Crystal  Space group  System  experiment  Method  Remark  High-frequency relative permittivity
sillenite Bi12GeO20  -  single point on the r2SCAN geometry  -  r2SCAN with independent particles and r2SCAN's gap  -  5.84
ilmenite-type magnesium titanate  -  -  -  HSE06  -  4.10
ilmenite nickel titanate  -  -  -  HSE06  -  5.08
VMgLiO4  Cmcm, orthorhombic  -  -  r2SCAN+D3  -  3.43
baghdadite (ZrCa3Si2O9)  -  -  -  PBE+D3  -  3.32
chalcopyrite zinc silicon phosphide  I-42d, tetragonal  -  electronic permittivity = 9.68 (along c, 300 K, infrared reflectivity)  PBE+D3  -  10.5
Zn2Te3O8  C2/c, monoclinic  -  -  PBE+D3  -  4.50
rock-salt lead selenide  -  -  electronic permittivity = 25.2 (NaCl type, 77 K)  HSEsol  -  18.1
rock-salt LiCl  Fm-3m  -  electronic permittivity = 2.75  HSE06  -  2.83
Ca4GdO(BO3)3 (GdCOB)  Cm, monoclinic  -  -  HSEsol  -  2.95
Co4Nb2O9  P-3c1  on the r2SCAN+U structure  -  HSE06  on the structure from r²SCAN+U  4.83
double perovskite strontium aluminum niobate  -  -  -  PBE0  -  4.00